Simulation summary

## Hf2Pd2SiGe3 in Amm2
r2SCAN results
density ρ: 9.877 g cm⁻³
mean nearest-neighbour (NN) spacing: 2.502 Å
unit-cell edge length a: 4.008 Å
unit-cell parameter b: 3.671 Å
length of lattice vector c: 18.64 Å
mean bond length between the Pd site and its 5 nearest neighbours: 2.503 Å

## Mo₈Cu in I4/mmm
PET-OMAD-S (machine-learned potential) results
mean atomic volume: 15.0 Å^3/atom

## GaB4N2P3 in R3m
SOGGA results
remark: doubtful: it includes the strain energy of another functional's geometry
heat of formation: -0.24 eV per atom

## CuLaSe₃ in R-3c
LDA results
DOS within ~0.4 eV of EF: 0.393 states/eV per atom